Simulation summary

compound  case  theory  remark  result
H-transfer step from adsorbed CH₂CHCH₂ to the Ir(111) surface, CH₂CHCH₂* → CH₂CHCH* + H*  -  RPBE//rev-vdW-DF2  -  activation barrier from the adsorbed reactant 0.57 eV
the reaction CH3CH2OH* → CH2CH2OH* + H* on Mo(110) precovered with 10.7 F per nm²  1.12 nm² cell  rev-vdW-DF2  this method missed its lab check on clean surfaces' barriers; the layer has a lower arrangement that the search missed; the layer rearranges into a higher form than its reference, and a lower one may exist  activation barrier from the adsorbed reactant 0.94 eV; reverse activation barrier from the separately adsorbed products 1.04 eV; energy of the transition state less that on the clean surface, both relative to the gas -0.04 eV
reaction Ta((CH3)3CN)(NH2)* → Ta((CH3)3CN)(NH)* + H* on N-terminated ε-TaN(10-11)  -  rev-vdW-DF2  this method missed its lab check; the barrier may be too low, as DFT didn't follow the whole path  activation barrier from the adsorbed reactant 1.13 eV
elementary step SiH₄(ad) → SiH₃(ad) + H(ad) on acac-modified Rh(111) (ligand density 1.9 nm⁻²)  1.57 nm² cell, acac: acetylacetonate  RPBE//rev-vdW-DF2  an adsorbed state may be short-lived; it may split as it lands; the saddle is mainly another motion than the bond's breaking; the reactant is unbound in this method, so this means little  activation barrier from the adsorbed reactant 0.10 eV
CH₃OH* → CH₃* + OH* on the Mo/N-terminated β-Mo₂N(001) surface  -  optB88-vdW//rev-vdW-DF2  the same calculation in rev-vdW-DF2 missed its lab check  activation barrier from the adsorbed reactant 1.26 eV; energy of the transition state relative to the gas-phase reactant 0.23 eV
CH₃O* → HCHO* + H* on the Si-terminated tetragonal WSi₂(112) surface  -  RPBE//rev-vdW-DF2  -  activation barrier from the adsorbed reactant 1.86 eV
the reaction AlCpI2* → AlI2* + (Cp)* on Al/Co-terminated CoAl(110)  -  RPBE//rev-vdW-DF2  a bond is so stretched that an adsorbate may be little more than its pieces; close to its periodic image, so may depend on the cell's size; the barrier may be far too high, as the path may not begin at the reactant's lowest pose; only an estimate, as no saddle converged  activation barrier from the adsorbed reactant 0.43 eV
the reaction RuCl2(CO)2* → RuCl2(CO)* + CO* on Ru(0001) precovered with 5.9 Cl per nm²  1.02 nm² cell  r²SCAN+rVV10//rev-vdW-DF2  the same calculation in rev-vdW-DF2 missed its lab check on clean surfaces' barriers; the barrier may be too high, as the path starts above the reactants' lowest state; the saddle has no imaginary mode on a rigid slab; the barrier may be too low, as DFT didn't follow the whole path; an earlier saddle may be higher  activation barrier from the adsorbed reactant 1.18 eV; energy of the transition state less that on the clean surface, both relative to the gas 3.28 eV
reaction Ni(Me-amd)2* → Ni(CH3NC(CH3)NCH2)(Me-amd)* + H* on Al/Ni-terminated NiAl(110)  Me-amd: N,N'-dimethylacetamidinate  r²SCAN+rVV10//rev-vdW-DF2  the same calculation in rev-vdW-DF2 missed its lab check  activation barrier from the adsorbed reactant 0.97 eV; energy of the transition state relative to the gas-phase reactant -2.48 eV
the reaction AlH3* → AlH2* + H* on Al-terminated Al3Ta(110)  -  optB88-vdW//rev-vdW-DF2  the same calculation in rev-vdW-DF2 missed its lab check; the top lies below the separated reactants or products  activation barrier from the adsorbed reactant 0.58 eV; energy of the transition state relative to the gas-phase reactant -1.51 eV
the reaction TiCl* → Ti* + Cl* on Si-terminated C54-TiSi2(111) precovered with 8.8 Si per nm²  1.36 nm² cell  rev-vdW-DF2  this method missed its lab check on clean surfaces' barriers  activation barrier from the adsorbed reactant 1.05 eV; reverse activation barrier from the separately adsorbed products 0.21 eV; energy of the transition state less that on the clean surface, both relative to the gas -0.31 eV
the reaction MeCpH* → (MeCp)* + H* on Sc/Si-terminated ScSi(010) (axes c < a < b)  MeCpH: 1-methylcyclopentadiene  rev-vdW-DF2  this method missed its lab check  activation barrier from the adsorbed reactant 0.21 eV; energy of the transition state relative to the gas-phase reactant -1.29 eV
the reaction Al(acac)(CH3)2* → Al(acac)(CH3)* + CH3* on Al/Sc-terminated Al3Sc(111)  acac: acetylacetonate  r²SCAN+rVV10//rev-vdW-DF2  the same calculation in rev-vdW-DF2 missed its lab check  activation barrier from the adsorbed reactant 1.00 eV; energy of the transition state relative to the gas-phase reactant -0.59 eV
surface reaction Mo(N(CH₃)₂)(ads) → Mo(ads) + N(CH₃)₂(ads) on Mo₃Si(110) (Si termination)  -  r²SCAN+rVV10//rev-vdW-DF2  the same calculation in rev-vdW-DF2 missed its lab check  activation barrier from the adsorbed reactant 0.81 eV
SiCl₃* → SiCl₂* + Cl* on the Mo/Si-terminated (110) surface of tetragonal MoSi₂  -  r²SCAN+rVV10//rev-vdW-DF2  the same calculation in rev-vdW-DF2 missed its lab check  activation barrier from the adsorbed reactant 0.00 eV
dissociation of adsorbed CH₃CH₂CH₂CH into CH₃CH₂CH₂C* and H* on Al-terminated Al₃Ti(110)  -  RPBE//rev-vdW-DF2  -  activation barrier from the adsorbed reactant 0.62 eV
dissociation of adsorbed AlCl₄ into adsorbed AlCl₃ and an adsorbed Cl atom on Al-terminated γ-TiAl(110)  -  rev-vdW-DF2  this method missed its lab check  activation barrier from the adsorbed reactant 0.02 eV
reaction Ni(CH2CHCH2)(Cp)* → Ni(Cp)* + CH2CHCH2* on Ni/Si-terminated NiSi(111) precovered with 2.6 Si per nm²  1.16 nm² of surface per periodic cell  r²SCAN+rVV10//rev-vdW-DF2  the same calculation in rev-vdW-DF2 missed its lab check on clean surfaces' barriers  activation barrier from the adsorbed reactant 0.21 eV; energy of the transition state relative to the gas-phase reactant -1.67 eV
SiHCH₃* → CH₃* + SiH* on Si-terminated IrSi(011) (lattice parameters b < a < c)  -  r²SCAN+rVV10//rev-vdW-DF2  the same calculation in rev-vdW-DF2 missed its lab check  activation barrier from the adsorbed reactant 0.85 eV
the reaction CH2CHCH2* → CH2CCH2* + H* on Cu(111)  -  rev-vdW-DF2  this method missed its lab check  activation barrier from the adsorbed reactant 1.57 eV
scission of SiH₃CH₃* into SiH₂CH₃* and H* on the (100) face of the δ phase of Ni₂Si terminated by Ni (axes b < a < c)  -  r²SCAN+rVV10//rev-vdW-DF2  the same calculation in rev-vdW-DF2 missed its lab check; it probably has a faster way to split  activation barrier from the adsorbed reactant 0.22 eV; energy of the transition state relative to the gas-phase reactant -1.88 eV
the reaction Al(Me-amd)Cl* → AlCl* + Me-amd* on Al-terminated θ-CuAl2(001)  Me-amd: N,N'-dimethylacetamidinate  optB88-vdW//rev-vdW-DF2  the same calculation in rev-vdW-DF2 missed its lab check; the saddle has no imaginary mode on a rigid slab  activation barrier from the adsorbed reactant 0.58 eV
H-transfer step from adsorbed SiH₂ to the W(110) surface, SiH₂* → SiH* + H*  -  RPBE//rev-vdW-DF2  -  activation barrier from the adsorbed reactant 0.03 eV
dissociation of adsorbed SiHI₂ into SiHI* and I* on Si-terminated NiSi₂(111)  -  rev-vdW-DF2  this method missed its lab check  activation barrier from the adsorbed reactant 0.51 eV
the reaction SiF2I* → SiF2* + I* on Si-terminated CoSi2(111)  -  optB88-vdW//rev-vdW-DF2  the same calculation in rev-vdW-DF2 missed its lab check  activation barrier from the adsorbed reactant 0.11 eV
cyclo[CH(SiI₃)CHCHCHCH](a) → cyclo[CH(SiI₂)CHCHCHCH](a) + I(a) step on a TaSi₂(101̄2) slab with Si termination  -  rev-vdW-DF2  this method missed its lab check  activation barrier from the adsorbed reactant 0.84 eV; energy of the transition state relative to the gas-phase reactant -0.63 eV
rearrangement of Ti(NH)F₄* into Ti(HF)NF₃* on the N/Ti termination of TiN(100)  -  optB88-vdW//rev-vdW-DF2  the same calculation in rev-vdW-DF2 missed its lab check  activation barrier from the adsorbed reactant 1.88 eV
SiCl₃* → SiCl₂* + Cl* on Si-terminated TiSi(210) (b < c < a)  -  r²SCAN+rVV10//rev-vdW-DF2  the same calculation in rev-vdW-DF2 missed its lab check  activation barrier from the adsorbed reactant 0.17 eV
dissociation of adsorbed C₂H₅ into C₂H₄* and H* on Al-terminated RuAl(100)  -  r²SCAN+rVV10//rev-vdW-DF2  the same calculation in rev-vdW-DF2 missed its lab check  activation barrier from the adsorbed reactant 1.33 eV
elementary step SiCl₄* → SiCl₃* + Cl* on the Si-terminated (011) surface of PtSi (axes b < a < c)  -  optB88-vdW//rev-vdW-DF2  the same calculation in rev-vdW-DF2 missed its lab check  activation barrier from the adsorbed reactant 0.54 eV; energy of the transition state relative to the gas-phase reactant 0.04 eV